Task: estimate the r2SCAN result for an ordered alloy with Pt on 1 of 16 W sites in W in Im-3m (neutral W15Pt cell of symmetry Pm-3m, in tension along [100], other stresses relaxed) (remark: not checked against measurements; earlier instabilities weren't tested).
Answer: ideal tensile strength (first peak of the true stress) 23.3 GPa, engineering tensile strain at the peak stress 15 % and change in the ideal tensile strength from the pure host's -27.8 %

Q: What does RPBE give for ruthenium dioxide in #136 (rutile structure, uniaxial tensile stress along [110]) (remark: the same calculation in r2SCAN missed its lab check; in r2SCAN an instability sets in before the peak; the crystal gives way abruptly)?
A: The ideal tensile strength (first peak of the true stress) is 21.2 GPa.

Q: What does HSE06 on r2SCAN geometries give for an ordered alloy with Si on 1 of 32 Ge sites in germanium in #227 (electrically neutral I-43m cell of Ge31Si, tensile test along [111], fully relaxed apart from the imposed strain) (remark: not checked against measurements; a rough estimate, from a coarse k-mesh; earlier instabilities weren't tested)?
A: The ideal tensile strength (estimated at r2SCAN's peak strain) is 15.1 GPa.

Q: What does r2SCAN give for a perfect crystal of fluorite NiSi2 (pure uniaxial strain normal to (113) at 0 K, in the smallest cell, which cannot slip) (remark: not checked against measurements)?
A: The ideal tensile strength (the highest normal stress) is 25.4 GPa.